First-principles data

SiGe₇ (space group Amm2, #38) by LDA → atomic volume 23.7 Å3/atom
cubic barium zirconium oxide (space group Pm3̄m, #221), under uniaxial strain of +1% in the [111] direction by MACE-MPA-0 (machine-learned potential) → total energy per atom referenced to zero strain 0.924 meV/atom, tension-positive uniaxial stress 1.913 GPa
Ni-V compound NiV₂ (space group Fm3̄m, #225) by AM05 → DOS near EF (about ±0.2 eV) 1.781 states/eV per atom, mean carrier speed at the Fermi energy 2.459 10⁵ m/s, elastic stiffness constant C11 197.4 GPa, elastic stiffness constant C12 158.8 GPa, elastic stiffness constant C44 -20.27 GPa
LaSbTe₄ (space group P6̄m2, #187) by LDA → DOS near EF (about ±0.2 eV) 0.623 states/eV per atom
In₂ClBr, free-standing 2D crystal, isotropic in-plane strain of +1% by r²SCAN → average nearest-neighbour interatomic distance 2.859 Å, z_max − z_min of the atomic positions 3.482 Å, d_min(Cl–first shell) 2.819 Å, distance from chlorine to the furthest atom in its first coordination sphere 3.253 Å
Co-Al compound CoAl₇ (space group Pmmm, #47) by PBEsol → DOS near EF (about ±0.2 eV) 0.357 states/eV per atom
Zn₄SeTe₃ (space group P3m1, #156) by PET-OMAD-S (machine-learned potential) → E_form -0.45 eV/atom
diantimony tritelluride (Sb₂Te₃), free-standing 2D crystal, isotropic in-plane strain of +1.5% by PBEsol+D3(BJ) → VBM depth below vacuum 5.05 eV
IrNi₃Ge₂Si₂ (space group Pm, #6) by PBEsol → unit-cell parameter a 5.333 Å, unit-cell edge length b 3.370 Å, cell length c 5.839 Å, D_calc 9.017 g/cm³, average nearest-neighbour interatomic distance 2.333 Å, conventional unit-cell parameter β 90.14 degrees
hafnium titanium selenide (Hf₃TiSe₈) (space group Cmmm, #65) by LDA → E_form -0.94 eV/atom
cubic gallium monophosphide, biaxial ε∥ = -1%, (110) plane by revPBE → average electron effective mass 0.35 mₑ [observed: GaP (F-43m): electron mass = 0.25 m_e (n-type, cyclotron mass, B along [100], pulsed-field cyclotron resonance)]
barium strontium hafnium oxide (Ba₂SrHf₃O₉) (space group P4/mmm, #123) by PBE0 → calculated Eg^dir 6.201 eV